{"formula": "zinc beryllium nitride (ZnBe2N2)", "sg": "I4/mmm", "xc": "r2SCANh", "ε_inf": 4.76, "minimum optical phonon frequency at q = 0 [cm-1]": 168, "top of the phonon spectrum at Γ with the LO–TO correction applied [cm-1]": 1031}
{"formula": "triclinic WO3", "xc": "r2SCANh", "ε_inf": 4.91, "minimum optical phonon frequency at q = 0 [cm-1]": 45, "top of the phonon spectrum at Γ with the LO–TO correction applied [cm-1]": 1098, "measured": "WO3 (P21/c): electronic permittivity = 5 (300 K)"}